Simulation summary

Formula; Space group; System; Theory; Electron affinity [eV]
(100)-oriented La4N3H3 surface; No. 10; 18.0 Å film; DFT (PBEsol); 2.53